DFT results

- amorphous InGaZnO4 (cooled at 3 K/ps), O atom (bonded to 2 In, 1 Ga and 1 Zn; 3.23 Å from the defect) at interstitial H (charge -1; as a hydroxyl; nearest metals Ga at 2.4 Å, Zn at 2.6 Å, Ga at 2.6 Å, In at 2.7 Å and In at 2.9 Å): DFT (r2SCAN) (remark: not checked against measurements; a learned potential made the glass; metals trap two of the electrons, and in HSE06 such forms are almost never as stable as charge +1; includes a lasting rearrangement of the glass; without the cell's charged background, about 0.2 eV higher per unit of positive charge; with the core hole its sign may differ) initial-state oxygen 1s core-electron binding energy minus its mean value in the film without defects 0.00 eV, initial-state O 1s core-level binding energy shift relative to the same atom in the defect-free structure -0.05 eV